Na4Pm3YS8 (R-3m); r²SCAN; E_f -2.11 eV per atom
Cs4KCr3Cl12 (I4/mmm); r2SCAN+U+rVV10; E_f -1.89 eV per atom
Ba2CaCu2HgO6 (P4/mmm); r2SCAN+U; E_f -1.95 eV per atom
MgZr2Al intermetallic (P4/mmm); r²SCAN; E_f -0.24 eV per atom